Calculated properties

crystal; space group; theory; total magnetic moment per atom [Bohr magnetons per atom]
PdRb2P2; Cmcm; GGA-PBE; 0.0
antiperovskite AlLa3C; -; GGA-PBE; 0.0
VTiO4; P212121; r2SCAN+U; 0.2
Al2Be2CaP4; P-3m1; r²SCAN; 0.0
FeCoSiO4; Cc; r2SCAN+U; 0.0
TaFe3B2; P6/mmm; r²SCAN; 0.0
HgCs2Se2; Pbam; r2SCAN+rVV10; 0.0
LaSbTe; Pnma; GGA-PBE; 0.0